First-principles data

When a rearranged form of amorphous Si3N4 with F and NH, after replacing 3.4 N per nm² by 3 F each (surface area of 1.16 nm² per cell) is calculated with r²SCAN+rVV10 (remark: a rebuilt layer, which a real surface needn't reach; from a provisional projection; one patch of a glass that a learned potential made), the ICOHP(F-Si), mean for added F bonded to 1 Si is -8.89 eV and the ICOBI-derived mean bond order of F–Si bonds formed by added F having 1 Si in the first coordination shell is 0.66.
We ran r²SCAN+rVV10 on initially bare NiSi(010), in the setting Pnma, whose b is the shortest axis, after adsorbing 3.5 F per nm² (1.13 nm² cell) (remark: from a provisional projection; the starting surface has a lower form) and found that its ICOHP(F-Si), mean for added F bonded to 1 Si is -7.98 eV and its ICOBI-derived mean bond order of F–Si bonds formed by added F having 1 Si in the first coordination shell is 0.63.